[r2SCAN meta-GGA] In3GaP4 in P-43m, (210) surface: surface energy = 0.98 J/m²
[r2SCAN meta-GGA] beta-silver aluminate(110): surface energy = 1.16 J/m²
[r2SCAN meta-GGA] Nb11W5 in Pm-3m, (321) surface: surface energy = 2.85 J/m²
[r2SCAN+rVV10] ordered ZnTe₀.₈Se₀.₂(100) in No. 44: surface energy = 0.45 J/m²
[r2SCAN meta-GGA] BiReO4 in Cmcm, (111) surface: surface energy = 0.92 J/m²
[r2SCAN meta-GGA] NaGd4S5 in Immm, (011) surface: surface energy = 0.75 J/m²
[r2SCAN meta-GGA] strontium gallium oxide (Sr₄Ga₂O₇) in No. 14, (010) surface plane (remark: perhaps lowered by a distortion): surface energy = 1.00 J/m²
[r2SCAN meta-GGA] Sr₃Sc(BO₃)₃(11-20) in No. 148: surface energy = 0.98 J/m²
[r2SCAN meta-GGA] LaPdCd intermetallic in No. 189, (11-20) surface plane: surface energy = 1.01 J/m²
[r2SCAN meta-GGA] MnFe₄Ga intermetallic in No. 156, (11-21) surface plane: surface energy = 2.09 J/m²
[r2SCAN meta-GGA] Cu3Au-type MnPd₃(100): surface energy = 1.72 J/m²
[r2SCAN meta-GGA] barium samarium oxide (BaSm₂O₄) in No. 62, (001) surface plane: surface energy = 0.84 J/m²
[r2SCAN meta-GGA] Ag4Te5S in Pmmn, (100) surface: surface energy = 0.26 J/m²
[r2SCAN+rVV10] RbAgHfSe3 in Cmcm, (010) surface: surface energy = 0.39 J/m²
[r2SCAN meta-GGA] scandium hafnium antimonide (ScHfSb) in No. 129, (001) surface plane: surface energy = 0.81 J/m²
[r2SCAN meta-GGA] copper tin antimonide (CuSn₂Sb₃) in No. 9, (001) surface plane: surface energy = 0.53 J/m²
[r2SCAN meta-GGA] Rh₃Cu intermetallic in No. 166, (10-11) surface plane: surface energy = 2.33 J/m²
[r2SCAN meta-GGA] ordered Hg₀.₂₅Zn₀.₇₅O(120) in No. 31: surface energy = 0.87 J/m²
[r2SCAN+rVV10] InSbSe(201) in No. 62 (remark: may be polar): surface energy = 0.60 J/m²
[r2SCAN+rVV10] Rb2Sb3Te6 in C2/m, (11-2) surface (remark: perhaps lowered by a distortion): surface energy = 0.29 J/m²
[r2SCAN meta-GGA] W2B in I4/mcm, (312) surface: surface energy = 3.50 J/m²
[r2SCAN meta-GGA] gallium bismuth phosphide (Ga₂BiP) in No. 122, (211) surface plane: surface energy = 0.61 J/m²
[r2SCAN meta-GGA] Y₃Cu₂Al₇ intermetallic in No. 166, (11-20) surface plane: surface energy = 1.47 J/m²
[r2SCAN meta-GGA] FePd4 in I4/m, (310) surface: surface energy = 1.72 J/m²